rev-vdW-DF2//r2SCAN+rVV10 predicts that the etch step (*O)3Si(OH) + HF(g) + NH3(g) → (*O)2SiF(OH) + *OH + NH3(g) (HF breaking the Si-O back bond, with NH3 as the proton's relay) on silylated a-SiO2 (OSiMe3: 2.1 nm⁻², OH: 2.1 nm⁻²) (four-coordinate Si site, Si-O = 1.60/1.61/1.62/1.65 Å in the initial state, 1.61 Å bond dissociates, 1.45 nm² periodic cell) (remark: r2SCAN+rVV10 missed its lab check on barriers; a better way to the gas may need less; a lower path may exist; a proton is already shared or passed in the adsorbed state; one patch of a glass that a learned potential made; one site of one small amorphous model) has a ΔE_overall (maximum of later-state minus earlier-state energy, incl. desorption) of 2.24 eV.